| crystal | case | functional | remark | stable charge state at the VBM of 4H-SiC [e] | thermodynamically stable charge state with the Fermi level at the 4H-SiC CBM [e] |
|---|---|---|---|---|---|
| C interstitial near the SiO2/4H-SiC(1-100) interface | 0.9 Å into the 4H-SiC from interface 1, bonded to 3 C at charge +2, bonded to 3 C + 1 Si at charge -2 | r²SCAN | one site in one model; shallow levels aren't counted; includes a wider rearrangement of the stack; the defect moves or rebonds away from this site | 2 | -1 |